First-principles data

Formula & Space group & System & Method & Sb–O distance to the 3 nearest O neighbors [angstrom] & Sb–O bond-stretching stiffness for each of the 3 O atoms closest to Sb [eV/Å²] & Interatomic distance r(Sb–O) to the 4th closest O atom [angstrom] & Spring constant along the line from antimony to the 4th closest oxygen atom [eV/Å²] \\
\hline
wurtzite ZnO & P6_3mc & Zn-site Sb, q = +2, 1 unpaired spin & HSE06 hybrid DFT & 1.98 & 14.6 & 2.00 & 13.3 \\